Calculated properties

When a substitutional Sb impurity at the Ge site (next to 1 Ge, 4 Hf and 4 Ta) in monoclinic Hf$_{2}$Ta$_{3}$Ge$_{4}$ [P2$_{1}$/c] (1 in 16) is calculated with HSE12, the D(E) averaged from about 0.4 eV below to about 0.4 eV above E$_{F}$ is 0.299 states/eV per atom.
We ran DFT-PBEsol on a substitutional In impurity at the Mg site in rhombohedral MgSn$_{2}$ [R32] (1 in 8) (remark: doubtful) and found that its D(E) averaged from about 0.4 eV below to about 0.4 eV above E$_{F}$ is 0.436 states/eV per atom.
When a substitutional Hf impurity at the W site (site 2 of 7) in orthorhombic W$_{13}$Cr$_{3}$ [Amm2] (1 in 26) is calculated with DFT-HSE06, the D(E) averaged from about 0.4 eV below to about 0.4 eV above E$_{F}$ is 0.333 states/eV per atom.
When trigonal Ca$_{2}$MgS$_{3}$ [P$\bar{3}$m1] is calculated with PET-OMat-S (machine-learned potential), the G$_{H}$ is 39.29 GPa, the E$_{Hill}$ is 97.29 GPa, the elastic tensor component C$_{11}$ is 110.5 GPa, the elastic tensor component C$_{12}$ is 37.26 GPa, the elastic tensor component C$_{13}$ is 36.63 GPa and the elastic tensor component C$_{33}$ is 115.1 GPa.
When rhombohedral CaAu$_{2}$Al(11$\bar{2}$0) [R$\bar{3}$m] (4.5 Å film) is calculated with HSEsol (remark: doubtful: it includes the strain energy of another functional's geometry), the surface formation energy is 1.0 J m-2.
We ran DFT-HSE06 on CdNiF4 [Cmmm] and found that its computed band gap is 4.8 eV.
When Zr8ZnCd3O2 [P1] is calculated with DFT-r2SCAN, the average Cd nearest-neighbor distance is 2.687 Å.
We ran DFT-HSE06 on hexagonal CoPt$_{5}$(10$\bar{1}$0) [P$\bar{6}$2m] (12.3 Å film) and found that its D(E) averaged from about 0.2 eV below to about 0.2 eV above E$_{F}$ is 0.485 states/eV per atom, its spin polarisation in the vicinity of the Fermi level is -55.05 % and its maximum local spin moment is 2.564 μB.
When trigonal GaBN$_{2}$ [P3m1] is calculated with GW (G₀W₀@r2SCAN), the computed band gap is 4.9 eV.
When a substitutional Ge impurity at the Ta site in gamma-Ba$_{4}$Ta$_{2}$O$_{9}$ [P6$_{3}$/m] (1 in 4) is calculated with DFT-PBEsol, the total spin magnetic moment of the cell is 1 μB and the maximum local spin moment is 0.202 μB.
We ran r2SCAN-L on tetragonal Pt$_{2}$Pd$_{12}$CdAg [I4/mmm] (remark: doubtful: it includes the strain energy of another functional's geometry) and found that its formation energy per atom is -0.1 eV atom⁻¹.
When a substitutional Si impurity at the O site (site 1 of 5) in triclinic CaGe$_{2}$O$_{5}$ (1 in 20) is calculated with optB86b-vdW (remark: doubtful: it includes the strain energy of another functional's geometry), the substitution energy E$_{sub}$ is 5.4 eV.